Simulation summary

1. YPuBr₆ [C2]: HSE06 calculated band gap 3.46 eV
2. Y₃CSe₂ [Fddd]: r²SCAN average Y Bader charge 1.79 e, average C Bader charge -2.38 e, average Se Bader charge -1.49 e
3. Sc4CSe [C2/c]: r²SCAN V/N 20.1 Å^3/atom
4. Sr₃Al₁₁ [Immm]: r²SCAN Fermi-level DOS projected onto Sr 4d orbitals (per eV per Sr atom) 0.42, Fermi-level DOS projected onto Al 3p orbitals (per eV per Al atom) 0.27